Calculated properties

Nb2BiKO6 (I-42m, #121) / r²SCAN / electronic DOS in a window of about ±0.2 eV centered on the Fermi energy: 0.341 states/eV per atom
AgSiBi2Te4 (P2/m, #10), at 2 GPa / r²SCAN / electronic DOS in a window of about ±0.2 eV centered on the Fermi energy: 0.520 states/eV per atom
Ta3W3Ti2 (Immm), at 12 GPa / GGA-PBEsol / electronic DOS in a window of about ±0.2 eV centered on the Fermi energy: 1.030 states/eV per atom
Ni4PdMn3 (I4/mmm, #139) / vdW-DF2 / electronic DOS in a window of about ±0.2 eV centered on the Fermi energy: 1.124 states/eV per atom / spin polarization ratio near the Fermi energy: 7.59 % / maximum spin magnetic moment on a single atom: 3.273 μ_B
CuPdCa (Imma, #74) / HSE / electronic DOS in a window of about ±0.2 eV centered on the Fermi energy: 0.244 states/eV per atom
Re2GaC (P63/mmc) / TASK / electronic DOS in a window of about ±0.2 eV centered on the Fermi energy: 0.710 states/eV per atom
Hf3Si (Cmcm, #63) / LAK / electronic DOS in a window of about ±0.2 eV centered on the Fermi energy: 0.500 states/eV per atom
MnIr5V2 (Amm2, #38) / BEEF-vdW / electronic DOS in a window of about ±0.2 eV centered on the Fermi energy: 0.678 states/eV per atom / spin polarization ratio near the Fermi energy: -26.25 % / maximum spin magnetic moment on a single atom: 2.343 μ_B
V2FeS4 (C2/m, #12) / r²SCAN / electronic DOS in a window of about ±0.2 eV centered on the Fermi energy: 0.420 states/eV per atom / spin polarization ratio near the Fermi energy: -33.22 % / maximum spin magnetic moment on a single atom: 3.093 μ_B
PtTaS2Se2 (P2/m, #10), at 2 GPa / OFR2 / electronic DOS in a window of about ±0.2 eV centered on the Fermi energy: 0.538 states/eV per atom
CuCoAs (P4/nmm, #129) / r²SCAN / electronic DOS in a window of about ±0.2 eV centered on the Fermi energy: 0.593 states/eV per atom / spin polarization ratio near the Fermi energy: 40.12 % / maximum spin magnetic moment on a single atom: 0.611 μ_B
NiZr3 (Pm-3n, #223) / DFT-LDA / electronic DOS in a window of about ±0.2 eV centered on the Fermi energy: 1.336 states/eV per atom